Formula & Space group & Functional & Lowest ω$_{opt}$(Γ) (< 0 if imaginary) [cm-1] \\
\hline
TiHfSnBaO$_6$ & F$\bar{4}$3m, no. 216 & MACE-MPA-0+D3(BJ) (machine-learned potential) & -130.3 \\
osmium diantimonide & Pnnm, no. 58 & GGA-PBE & 91.62 \\